crystal  symmetry  case  theory  remark  result
O vacancy near the interface of monoclinic HfO₂(001) on amorphous SiO₂  -  d = 6.2 Å from interface 1 into a-SiO₂, local coordination 2 × Si  HISS  one site in one model; one charge is only metastable; includes a wider rearrangement of the stack; not converged with the cell's size; the same calculation in HSE06 missed its lab check  Et − EV (+2/+1, m-HfO₂) 6.97 eV
reaction WF(NH₂)(g) + e⁻ → WF(g) + NH₂⁻(g)  -  -  B2GP-PLYP-D3(BJ)//ωB97X-D3(BJ)  not checked against measurements; a ground state's spin is unsure  thermochemical threshold at 0 K 3.97 eV
molybdenum  Im3̄m  aluminum on the molybdenum site at a pure edge dislocation with Burgers vector along ⟨100⟩, b = ⟨100⟩, line direction ⟨011⟩, slip plane (011), defect spacing of 8.9 Å along the line  PBEsol  the same calculation in r2SCAN missed its lab check in other metals  defect–dislocation binding energy, positive for attraction 0.80 eV
O-vacancy defect near the interface of an amorphous ZrO₂ film on amorphous SiO₂  -  1.2 Å into the amorphous ZrO2 from interface 1, total charge +1, reaction: H in the O vacancy → the vacancy + H on a nearby anion  HSE06  one path at one site in one model; an end point may not be fully relaxed; more than one step, with one saddle converged; not checked against measurements  activation energy of the forward reaction 2.65 eV
the Al vacancy on Al/Rh-terminated CsCl-type RhAl(211)  -  ideal cut  r²SCAN  not checked against measurements; this ideal face wouldn't be stable in equilibrium  jump attempt frequency across [011̄] in Vineyard's harmonic transition state theory 90 THz; ν_imag at the saddle point (magnitude), across [011̄] 3.6 THz
diffusion of subsurface O toward the Ni/Si-terminated NiSi(111) surface  -  axes b < a < c, the most weakly bound atom of an adsorbed layer of 5.2 O atoms/nm² (4 per cell), with the others left on the surface, from its most stable site 2.15 to 4.3 Å deep to that up to 2.15 Å deep  RPBE on rescaled rev-vdW-DF2 geometries  not checked against measurements; the layer reconstructs the surface, and other reconstructions may be lower; a lower route may have been missed  overall classical barrier height (ZPE excluded) 0.94 eV
HZO  Pc  O–O complex (Oᵢ–Oᵢ), polar orthorhombic phase, Hf and Zr in alternate (001) planes, charge +1, spin 1/2, about C1 symmetry, nucleus: Hf with 8 O at 2.05 to 2.36 Å, 2.19 Å from the atom with the most spin  r2SCAN on HSE06 geometries  this charge is never the stable one; the isotropic part lacks core polarization  ¹⁷⁷Hf isotropic hyperfine parameter a_iso -9.17 MHz; ¹⁷⁷Hf dipolar HFC A_dip (A∥ = A_iso + 2A_dip) -0.39 MHz
the gas-phase dissociative electron attachment e⁻ + SiEt(NMe2)3 → SiEt(NMe2)2⁻ + NMe2  -  -  ωB97M-V//ωB97X-D3(BJ)  not checked against measurements  thermochemical threshold at 0 K 3.18 eV
reaction Ni(CO)₂(g) + e⁻ → Ni(CO)(g) + CO⁺(g) + 2e⁻  -  -  r2SCAN-D4//ωB97X-D3(BJ)  not checked against measurements  thermochemical threshold at 0 K 16.12 eV
4H-silicon carbide  P6₃mc  vacancy–vacancy complex (V_C–V_Si), 4H host, C-sublattice h site and Si-sublattice k site, -3 charge state, spin-1/2, near-Cs symmetry  r2SCAN on HSE06 geometries  -  sum of C atomic spin populations 0.26 electrons; sum of Si atomic spin populations 0.74 electrons
β-Si₃N₄(0001) with 6.0 NH₂/nm² and 6.0 NH/nm²  -  band of the C-H stretch of CH3 bonded to N (mixed with the symmetric C-H stretch of CH3 bonded to N; the 3rd highest in wavenumber of 3 such; 2 modes per cell) at the reacting site after the step N-H* + Hf(NMe2)4 → N-Hf(NMe2)3* + HNMe2, in-plane cell area of 1.5 nm²  r2SCAN+rVV10  not checked against measurements; the product may have lower forms  surface-normal component of the infrared intensity per cell 7.2 km/mol
gaseous SiBr2I  -  name: dibromoiodosilyl radical  B2GP-PLYP-D3(BJ)//ωB97X-D3(BJ)  not checked against measurements  vertical IE 8.36 eV; E(neutral) − E(anion) with both at the neutral equilibrium geometry 2.14 eV; adiabatic electron affinity (EA_a) 3.09 eV; anion vertical electron detachment energy (VEDE) 3.68 eV
atomic oxygen on an amorphous SiO₂ surface with 4.1 OH groups per nm²  -  0.69/nm² coverage  HSE06-D3//r2SCAN+rVV10  the same calculation in r2SCAN+rVV10 missed its lab check; distant slab atoms move, so it may depend on the cell's size; one small patch, and a learned potential made the glass; the surface is metastable, as it has a lower form; a bond of the surface opens  E_ads (negative for stable adsorption) -1.67 eV; E(adsorbate/surface) − E(surface) − ½E(O₂) 1.04 eV
monoclinic (P21/c) HfO2 with Si on 6.25% of the cation sites  -  stress-free, one quasi-random Hf30Si2O64 cell  HSE06  not checked against measurements  computed bandgap energy (counting any defect levels) 5.88 eV
the reaction SiH3SiH2SiH2* → SiH2SiH2* + SiH3* on Si-terminated C54-TiSi2(111)  -  -  RPBE//rev-vdW-DF2  -  ETS − EIS, with the adsorbed reactant as initial state 0.35 eV
free-standing wurtzite (P6_3mc) AlN(101̄0) slab with 6 cation layers  -  (2×1) surface cell of 31 Å², 3 H₂O adsorbed per side  PBEsol on r2SCAN+rVV10 geometries  not checked against measurements; some molecules are loosely bound and turn easily; sensitive to the arrangement of H  abs(E_vac(top face) − E_vac(bottom face)) 0.00 eV
zirconium monosilicide  Cmcm  randomly located zirconium vacancy defects (V_Zr), 12% of Zr sites, equivalent to 6.2 per 100 total lattice sites  r2SCAN on PBEsol geometries  -  approx. Zr share of PDOS(EF) 88 %; approx. Si share of PDOS(EF) 12 %
amorphous In-Ga oxide (In:Ga = 1:1)  -  O atom (neighbours Ga at 1.88 Å (which has 4 O), Ga at 1.89 Å (4 O), In at 2.08 Å (5 O); 2.37 Å from the defect) at interstitial H (charge -1; as H on metal; nearest metals Ga at 1.7 Å, Ga at 2.2 Å, In at 2.3 Å, In at 2.9 Å and Ga at 3.1 Å)  r²SCAN  such values missed their lab check; a learned potential made the glass; usually not the lowest form at this charge; includes a lasting rearrangement of the glass  C_Q(¹⁷O) 4.81 MHz; electric field gradient asymmetry parameter 0.60
Ru₂Al₃  I4/mmm  -  PBEsol + Boltzmann transport  the same calculation in r2SCAN missed its lab check  phonon-limited electrical resistivity along a at 373 K 8.63 micro-ohm cm; phonon-limited electrical resistivity along c at 373 K 29.0 micro-ohm cm; average electrical resistivity over crystal directions at 373 K, phonon scattering only 11.3 micro-ohm cm
one CH4 molecule on free-standing monolayer h-BN with a triangular nine-atom hole (six B and three N) whose 9 rim atoms each carry one H  -  at the saddle point for passage through the sheet  r2SCAN+rVV10  -  out-of-plane distance of the mass center from the middle plane of the sheet 0.01 angstrom; in-plane separation between the molecular center of mass (COM) and the center of the defect 0.36 angstrom; molecular Bader charge 0.01 e; closest C(molecule)···H(sheet) contact 2.32 angstrom; shortest distance from the molecule's H to the sheet's H 1.91 Å; longest C-H bond length in the molecule 1.090 Å
bare Co(0001)  -  reaction Hf(NMe2)4 → C8H23HfN4* + H* (by C-H scission; Hf(NMe2)4 = tetrakis(dimethylamido)hafnium) at a full inhibitor layer of (dimethylamino)trimethylsilane (bound by SiMe3(NMe2) → SiC5H14N* + ½ H2; 2.0 per nm²), 1.47 nm² cell  rev-vdW-DF2//r2SCAN+rVV10  not checked against measurements; an unconfirmed saddle; the inhibitors move aside, over an unknown barrier  ETS relative to the separated reactants 0.28 eV; Ea from the adsorbed state 1.00 eV
gaseous TaMe5  -  name: pentamethyltantalum  binary-encounter-Bethe (BEB) theory on Hartree-Fock orbitals with an ωB97M-V threshold  not checked against measurements; Hartree-Fock's electronic state may differ from DFT's  ionization rate constant Kiz for Maxwellian electrons at Te = 2 eV 6.3e-16 m³/s; ionization rate constant Kiz for Maxwellian electrons at Te = 3 eV 4.7e-15 m³/s; ionization rate constant Kiz for Maxwellian electrons at Te = 5 eV 2.9e-14 m³/s; ionization rate constant Kiz for Maxwellian electrons at Te = 10 eV 1.5e-13 m³/s
AlH3(N(CH3)3) adsorbed on Al-terminated Al3Ti(110)  -  -  detailed balance with unit sticking on rev-vdW-DF2  this method missed its lab check on binding energies  log10 k_des (s⁻¹) at 200 °C 2.7; log10 k_des (s⁻¹) at 300 °C 5.3; log10 k_des (s⁻¹) at 400 °C 7.1
neutral S atom interacting with a neutral Sb atom in vacuum  -  pair energy minus the sum of the isolated-atom energies, lowest state found  scalar-relativistic LDA  not checked against measurements  V(r = 2 Å) -4.172 eV; V(r = 2.2 Å) -4.844 eV
reaction of the OH⁻ anion with TaO(OH)₂–OTaO(OH)₂ (model compound for Ta₂O₅) that cleaves the Ta–O linkage in water  -  3 extra explicit H2O, [etchant] = 1 M, hydrolysis pathway  B3LYP-D4/C-PCM  this method missed its lab check; the metal has fewer neighbors than in many solids, so may react far more easily than its film; the metal may hold too few waters; ωB97M-V's barriers on metals are below measured ones; forms with a further bridge, which can be much lower, were left out  Gibbs free energy at 25 °C of the upper point relative to the lower point (points taken from the ωB97M-V barrier) 56.6 kJ mol⁻¹
CCHCHCO(ads) → CHCHC(ads) + CO(ads) on Ru(0001)  -  -  rev-vdW-DF2  the saddle is mainly another motion than the bond's breaking  dTS(C–C) of the breaking bond 1.52 angstrom; rigid-slab imaginary frequency at the first-order saddle point, given as a positive number 44 cm⁻¹; net charge on the adsorbate at the saddle point (Bader partitioning) -0.82 e; ZPE difference between transition state and initial state -0.03 eV
N absorbed interstitially just under the (111) surface of Ir  -  N in its lowest-energy position at 2.15–4.3 Å depth, 1.7 atoms nm⁻²  rev-vdW-DF2  -  lowest of the three vibrational frequencies of N (host atoms fixed) 681 cm⁻¹; vibrational wavenumber of N in the frozen host (intermediate mode of three) 683 cm⁻¹; wavenumber ν̃ of the highest of three localised nitrogen vibrations in a static lattice 754 cm⁻¹
neutral Ar atom interacting with a neutral W atom in vacuum  -  minimum-energy electronic state among those found  scalar-relativistic r2SCAN  -  highest occupied orbital eigenvalue εH at 2.2 Å -3.16 eV; highest occupied orbital eigenvalue εH at 2.4 Å -3.43 eV; highest occupied orbital eigenvalue εH at 2.6 Å -3.68 eV; highest occupied orbital eigenvalue εH at 2.8 Å -3.87 eV; highest occupied orbital eigenvalue εH at 3 Å -4.01 eV; highest occupied orbital eigenvalue εH at 3.25 Å -4.13 eV
adsorbed SiH₂I₂ on bare amorphous InGaZnO₄  -  associative (non-dissociative) adsorption at 0.86 nm⁻²  rev-vdW-DF2//r2SCAN+rVV10  not checked against measurements; one small patch, and a learned potential made the glass; at best metastable, as a reacted form is lower in r2SCAN+rVV10  E_ads (negative for stable adsorption) -1.28 eV
interstitial N at the coincidence interface of tetragonal MoSi2(110) with two sheets of graphene  -  one solute atom per 0.71 nm², matched at 4:13 surface cells, rotated by 13.9°, graphene strained by 2.1% and 1.8%  rev-vdW-DF2  not checked against measurements; an idealized interface, with no sites tried inside the graphene  segregation energy at the most stable site, relative to an interstitial site in bulk MoSi₂ (negative = favourable) -3.85 eV
gaseous GeOF  -  name: fluorooxogermanium  ωB97M-V//ωB97X-D3(BJ)  -  O 2p contribution to the orbital occupied by the extra electron at the optimized anion geometry 62 %; Ge 4s contribution to the orbital occupied by the extra electron at the optimized anion geometry 16 %; Ge 4p contribution to the orbital occupied by the extra electron at the optimized anion geometry 10 %; F 2p contribution to the orbital occupied by the extra electron at the optimized anion geometry 7 %; excess-electron orbital weight outside the occupied free-atom shells (relaxed anion) 5 %; r.m.s. radius of the attached electron's orbital in the geometry-optimised anion 1.7 angstrom
interstitial F at the Σ7 (321)[-111] symmetric tilt grain boundary in CsCl-type RuAl  -  one solute atom per 1.00 nm²  RPBE  not checked against measurements  segregation energy at the most stable site, relative to an interstitial site in bulk RuAl (negative = favourable) -2.10 eV